Calculated properties

methylated amorphous SiO2 with 2.8 Si-CH3/nm² and 1.4 OH/nm² (model of SiOCH), dimethylbis(methylcyclopentadienyl)hafnium adsorbed, 1.45 nm² cell by r²SCAN+rVV10 (remark: one patch of a glass that a learned potential made; the slab may have a lower form) => shortest distance from the molecule's H to the surface's H 1.83 Å, net Bader charge of the adsorbed molecule 0.03 e